Simulation summary

| compound | space group | method | result |
|---|---|---|---|
| PbZrB₂O₆ | R3̄c | DFT (r2SCAN) | average Bader volume of Pb 21.6 Å3; average Bader volume of Zr 10.0 Å3; average Bader volume of B 1.6 Å3; average Bader volume of O 15.0 Å3 |
| Mg3Al | P63/mmc | DFT (r2SCAN) | bulk modulus 48 GPa |
| Ba2HgO3 | R-3m | DFT (r2SCAN) | electron occupation of the 5p subshell per barium atom 5.9; centroid of the occupied Ba 5p PDOS (E_VBM = 0) -10.74 eV; electron occupation of the 5d subshell per mercury atom 9.6; centroid of the occupied Hg 5d PDOS (E_VBM = 0) -6.58 eV; electron occupation of the 2p subshell per oxygen atom 5.3; centroid of the occupied O 2p PDOS (E_VBM = 0) -1.33 eV |
| EuRbFr₂Cl₆ | R3̄m | r²SCAN+rVV10 | minimum europium–chlorine bond distance d_min 2.67 angstrom; minimum rubidium–chlorine bond distance d_min 3.10 angstrom; minimum francium–chlorine bond distance d_min 3.70 angstrom |
| ReCa₂NaN₄ | Pmn2₁ | DFT (r2SCAN) | stiffness coefficient c11 113 GPa; stiffness coefficient c12 78.9 GPa; stiffness coefficient c13 60.9 GPa; stiffness coefficient c22 113 GPa; stiffness coefficient c23 49.9 GPa; stiffness coefficient c33 52.0 GPa |
| GaScMgS₄ | Pnma | DFT (r2SCAN) | effective mass of electrons along the crystallographic b axis 0.70 m₀; electron effective mass along [001] 1.1 m₀; electron m* (∥ a) 7.5 m₀ |
| Ga₇PtBa₂ | P4̄m2 | DFT (r2SCAN) | average Bader volume of Ba 25.6 Å3; average Bader volume of Pt 26.1 Å3; average Bader volume of Ga 20.4 Å3 |
| Sr2Zn5In | Cmcm | DFT (r2SCAN) | bulk modulus 47 GPa |
| Tl₂NaSbS₄ | Pmn2₁ | r²SCAN+rVV10 | minimum antimony–sulfur bond distance d_min 2.33 angstrom; minimum sodium–sulfur bond distance d_min 2.74 angstrom; minimum thallium–sulfur bond distance d_min 2.88 angstrom |
| Bi17W3O33 | P1 | r²SCAN+U | bulk modulus 48 GPa |
| CoPd2S2 | Ibam | DFT (r2SCAN) | main component Vzz of the EFG tensor at Co 3.05 ×10²¹ V/m²; EFG asymmetry (Co) 0.47; magnitude of the Co quadrupole coupling constant 31.0 MHz; highest nuclear quadrupole resonance frequency of cobalt 6.49 MHz; main component Vzz of the EFG tensor at S -3.36 ×10²¹ V/m²; EFG asymmetry (S) 0.09 |
| matlockite-type lead bromofluoride | - | r²SCAN shifted to the HSE06 gap + SOC | RI (long-wavelength limit) 2.24; high-frequency dielectric constant ε∞ 5.00; refractive index at 589 nm 2.35; Δn(λ → ∞) 0.203; birefringence at a wavelength of 589 nm 0.247; Abbe's number 15 |
| AsSeS | P21 | r²SCAN+rVV10 | bulk modulus 13 GPa |
| lithium tartrate | P2₁/c | r²SCAN+rVV10 | bulk modulus 36 GPa |
| Ga₂Mn₃Cl₈ | C2/m | r²SCAN+U+rVV10 | CBM effective mass 6.60 m₀ |
| In₃Zn₂Sr | C2/m | DFT (r2SCAN) | mean atomic volume 24.4 Å^3/atom |
| Sr2VS4 | P21/m | r²SCAN+rVV10 | average Bader volume of Sr 18.9 Å3; average Bader volume of V 10.0 Å3; average Bader volume of S 31.2 Å3 |
| FeSi₄P₄ | P1 | DFT (r2SCAN) | ΔEf -0.27 eV atom⁻¹ |
| AlSm₂Ge₆ | C2/m | DFT (r2SCAN) | Sm 5d partial density of states at the Fermi level per eV per Sm atom 0.40; Al 3p partial density of states at the Fermi level per eV per Al atom 0.065; Ge 4s partial density of states at the Fermi level per eV per Ge atom 0.043; Ge 4p partial density of states at the Fermi level per eV per Ge atom 0.15 |
| GaNiScN | P4/nmm | DFT (r2SCAN) | Sc 3d partial density of states at the Fermi level per eV per Sc atom 0.33; Ni 3d partial density of states at the Fermi level per eV per Ni atom 0.62; Ga 4s partial density of states at the Fermi level per eV per Ga atom 0.10; Ga 4p partial density of states at the Fermi level per eV per Ga atom 0.20; N 2p partial density of states at the Fermi level per eV per N atom 0.054 |
| Pd₁₄CrZr | P4/mmm | DFT (r2SCAN) | magnetic moment 0.00 Bohr magnetons per atom |
| InNbRu₂ | Fm3̄m | DFT (r2SCAN) | density of states at the Fermi energy 0.043 per eV per atom |
| RhV₄ | C2/m | DFT (r2SCAN) | bulk modulus 221 GPa |
| magnesium hafnate | Pnma | hybrid DFT (HSE06) | computed smallest direct gap 6.09 eV; computed SOC-corrected band gap 6.08 eV; computed Eg^dir (with SOC) 6.08 eV |